DFT results

crystal, symmetry, case, theory, remark, substitution energy [eV]
1T-silicon ditelluride, -, "Na replacing Si (Na_Si), 1 in 9", OFR2, doubtful: it includes the strain energy of another functional's geometry, 0.03
D019 WIr3, P63/mmc, "Cu substituting for W, 1 in 6", r2SCAN+D3(BJ), -, 1.48
Mg2Zn5Te7, Imm2, "Cu substituting for Zn (site 2 of 3), 1 in 10", PET-OMAD-S (machine-learned potential), -, 1.06
cubic LaAg4Zn, F-43m, "Li replacing Ag (Li_Ag), 1 in 16", PET-OMat-S (machine-learned potential), -, -0.39
tetradymite-type Bi2Te2Se, -, "Si replacing Se (Si_Se), 1 in 7", LDA, -, 2.63
tetragonal RuCu3Al4, P4/mmm, "Ga replacing Al (Ga_Al), 1 in 16", r2SCAN, -, 0.62
arsenic dioxide, -, "Br replacing O (Br_O) (site 1 of 3) in a sheet, 1 in 16", MACE-MPA-0 (machine-learned potential), -, 1.20
triclinic AgZn3InS5, P1, "Sb replacing S (Sb_S) (site 2 of 10), 1 in 20", vdW-DF2, doubtful: it includes the strain energy of another functional's geometry, 2.66
FeCo4Ni3B4, Amm2, "Mn substituting for Co (next to 4 B, 2 Co and 9 Ni), 1 in 12", PBEsol, doubtful, 0.13
Zr3AlC2 MAX phase, -, "Au replacing Zr (Au_Zr) (6-fold site), 1 in 24", r2SCAN+SOC, doubtful: it includes the strain energy of another functional's geometry, 6.71
trigonal YPt2B, P3_212, "Ir replacing Pt (Ir_Pt), 1 in 18", r2SCAN+rVV10, -, 0.52
BiB2O4F, P32, "Ge substituting for B (next to 1 F and 3 O), 1 in 6", r2SCAN, doubtful: the cell isn't fully relaxed, 4.52
trigonal Hf3Rh2In3, P31m, "Ga replacing In (Ga_In), 1 in 18", HSE06, -, -0.18
tetragonal Cu3AsS4, -, "Si replacing As (Si_As), 1 in 4", PBEsol, -, -1.98
Hg3AsS4Br, P63mc, "In substituting for Hg, 1 in 12", vdW-DF-C09, doubtful: it includes the strain energy of another functional's geometry, 0.36
tetragonal TaMn2Ga, P4/mmm, "Li replacing Ga (Li_Ga), 1 in 8", r2SCAN, -, 1.34